Simulation summary

We ran B2GP-PLYP-D3(BJ)//ωB97X-D3(BJ) on the gas-phase dissociative electron attachment e⁻ + OsO3F → OsO3⁻ + F (remark: not checked against measurements) and found that its thermochemical reaction threshold ΔE(0 K) is 0.28 eV.